Sn2Si3Ge2C in Pm / LAK / calculated band gap 0.00 eV
Pt16Sn2W9 in C2/m, middle impurity pair / PET-OMAD-S (machine-learned potential) / interaction energy of the pair (negative for attraction) -0.027 eV
Si8C7Ge in F-43m, B-on-C substitution (site 2 of 2), substitution level 1/28 / rMS-RPBEl (remark: doubtful) / net spin moment of the cell 0.493 μB / largest spin moment on one atom 0.045 μB
Sr2Ir4SnSb3 in P-4m2, neutral Sb vacancy (4-fold site), 30-atom cell, from the pure elements / DFT-HSE06 (remark: doubtful: it includes the strain energy of another functional's geometry) / formation energy 3.12 eV
V2CGe in R3m, neutral C vacancy defect, 28-site supercell, all Δμ = 0 relative to the elemental phases / MACE-MPA-0 (machine-learned potential) / formation energy 2.02 eV
Al3PdSc3Si2 in P31m, As-on-Si substitution, substitution level 1/6 / r2SCAN-L / substitution energy -0.27 eV
CoRu3La2 in R-3m / DFT-r2SCAN / density of states within about 0.4 eV of the Fermi level 0.929 states/eV per atom / spin polarisation near the Fermi level -19.42 % / largest spin moment on one atom 1.515 μB
RhV2C in P6_3/mmc, neutral vanadium vacancy defect, simulation box of 32 atoms / r2SCAN+SOC / density of states within about 0.4 eV of the Fermi level 0.763 states/eV per atom
AlIn2La6 in P-62m, (10-10) surface plane, 14.6 Å slab / r2SCAN+SOC / surface energy 0.85 J/m²
Au8Cu3 in C2/m, neutral Cu vacancy (next to 12 Au), 33-atom cell / DFT-PBEsol / density of states within about 0.4 eV of the Fermi level 0.298 states/eV per atom
Cu4PdSb in F-43m, neutral Sb vacancy defect, simulation box of 24 atoms / DFT-r2SCAN / mean outward shift of the defect site's first shell of neighbours -0.033 Å / largest shift of a host atom 0.058 Å
Sc6SiS5 in C2/m, Ge-on-Si substitution, substitution level 1/4 / DFT-PBEsol / density of states within about 0.4 eV of the Fermi level 0.429 states/eV per atom
CsTlTaCl6 in P3m1 / DFT-PBEsol / volume 28.2 Å³ per atom
InCu6Si in Pmm2, neutral In vacancy defect, simulation box of 32 atoms / DFT-HSE06 / density of states within about 0.4 eV of the Fermi level 0.242 states/eV per atom
Al3Ga2Ag in C2/m, (010) surface plane, 8.7 Å slab / DFT-PBEsol / surface energy 0.87 J/m²
ScNbRuRh in F-43m, neutral Sc-on-Ru antisite, 32-atom cell / r2SCAN+SOC / density of states within about 0.4 eV of the Fermi level 0.825 states/eV per atom